MnTcO3 in R3c, double counting: following, kelvin: 600 | PBEsol+DMFT at 600 K | magnetic-ion contribution to the states at the poorer edge of the DMFT gap (0 if there is no gap or a wide band sets it) 69 %
SrFe2O4 in Cm | r2SCAN+U | largest atom-resolved magnetic moment 3.68 Bohr magnetons | Js 0.00 T | energy of the lowest non-ferromagnetic order relative to the ferromagnetic state -331.6 meV per magnetic atom
BaCO3 in R3m, no spin | r²SCAN | density ρ 4.38 g cm⁻³ | E_coh 6.06 eV per atom [lab value: BaCO3 (witherite, Pnma): density = 4.29 g/cm³ (specific gravity)]
CsAuAs2 in C2/m | r2SCAN+rVV10 | volume 31 Å3/atom
CoSeBr in Pmmn | r2SCAN+rVV10 (remark: the magnetic order is undecided) | largest atom-resolved magnetic moment 0.09 Bohr magnetons | Js 0.00 T | spin polarization ratio at the Fermi energy (absolute value) 56 % | energy of the lowest non-ferromagnetic order relative to the ferromagnetic state 1 meV per magnetic atom
NaYS2 in P63mc | HSE | E_form -2.0 eV per atom
LaTa3O9 in P-3m1 | r²SCAN | density ρ 7.48 g cm⁻³ | E_coh 7.37 eV per atom
Rb2Eu(CO3)2 in R-3m | r²SCAN (remark: the magnetic order is undecided) | net magnetization 0.6 μ_B/atom